Computed values

Pt5Bi8I3 [C2/m] was studied in r²SCAN+rVV10, where its average Bader volume per Pt atom equals 21.2 Å^3, its average Bader volume per Bi atom equals 27.1 Å^3 and its average Bader volume per I atom equals 44.5 Å^3.

Within r²SCAN+rVV10, C10H9AgF3N3O3S [P-1] is found to have an average net Bader charge per Ag atom of 0.71 e, an average net Bader charge per C atom of 0.50 e, an average net Bader charge per O atom of -1.40 e, an average net Bader charge per N atom of -1.33 e, an average net Bader charge per H atom of 0.12 e and an average net Bader charge per S atom of 3.50 e.

Within r2SCAN meta-GGA, Cu₂InBSe₄ [I4̄] is found to have an occupation n_4p per Se atom of 4.5 and a Se 4p-band center vs. VBM (occupied states) of -3.88 eV.

Ta₂PdPt₉ [P4/mmm] was studied in r2SCAN meta-GGA, where its electric field gradient V_zz at Ta equals -2.13 ×10²¹ V/m², its asymmetry parameter of the electric field gradient at Ta equals 0.00, its absolute value of the nuclear quadrupole coupling constant of tantalum equals 163 MHz, its highest pure quadrupole resonance frequency of tantalum equals 35.0 MHz, its electric field gradient V_zz at Pd equals -2.72 ×10²¹ V/m² and its asymmetry parameter of the electric field gradient at Pd equals 0.00.

Y2Co2Cu [Immm] was studied in r2SCAN meta-GGA (remark: metallic, and in good metals electrons carry most of the heat), where its K/μ equals 2.51, its longitudinal sound velocity v_L equals 4.61 km/s, its transverse sound velocity equals 2.35 km/s, its average acoustic velocity equals 2.63 km/s, its Debye temperature equals 299 K and its theoretical minimum κ_L equals 0.75 W/mK.

RbPrS₂ [R3̄m] was studied in r²SCAN+rVV10, where its electric field gradient V_zz at Rb equals -4.98 ×10²¹ V/m², its asymmetry parameter of the electric field gradient at Rb equals 0.00, its absolute value of the nuclear quadrupole coupling constant of rubidium equals 16.1 MHz, its highest pure quadrupole resonance frequency of rubidium equals 8.03 MHz, its electric field gradient V_zz at S equals 0.083 ×10²¹ V/m² and its asymmetry parameter of the electric field gradient at S equals 0.00.

MgIr₄ [I4/m] was studied in r2SCAN meta-GGA, where its unscreened Drude plasma energy equals 3.29 eV, its lowest principal unscreened plasma frequency equals 2.99 eV, its plasmonic quality factor −ε_1/ε_2 at 633 nm equals 0.04, its α_s (opaque sample) equals 31 %, its visible light transmittance of a 10 nm film equals 8 % and its spectral width of the hyperbolic regime equals 0.00 eV.

TiMnB₃ [Cmcm] was studied in r2SCAN meta-GGA, where its average net Bader charge per Ti atom equals 1.55 e, its average net Bader charge per Mn atom equals 0.70 e and its average net Bader charge per B atom equals -0.75 e.